Crystal; Symmetry; Theory; Theoretical band gap [eV]
BaHgSbH; P3m1; r2SCAN+rVV10; 0.25
Mn3RhPd12; P4/mmm; r²SCAN; 0.00
KGeH₂; P1, No. 1; HSE06; 2.57
WAgBa₂O₆; C2/m, No. 12; HSE06; 1.87